compound, space group, case, functional, remark, result
GaAl6Sb7, No. 160, "Ga_Sb^0 defect (site 2 of 7), supercell size: 42 atoms, reference: pure elements", r2SCAN meta-GGA, doubtful, formation enthalpy 2.21 eV
Fe8Si (101) surface, No. 139, film thickness 12.5 Å, r2SCAN meta-GGA, -, spin polarisation near the Fermi level -44.39 %; maximum local spin moment 3.050 μ_B
Y5S7, No. 12, "V_S^0 defect (site 4 of 4), 36-site supercell, μ_S at the S-rich limit", HSE06 hybrid DFT, doubtful: it includes the strain energy of another functional's geometry, formation enthalpy 4.74 eV
AgNi5Te8, No. 119, "V_Ni^0 defect (4-fold site), supercell size: 28 atoms, reference: pure elements", SCAN+rVV10, doubtful: it includes the strain energy of another functional's geometry, formation enthalpy 0.09 eV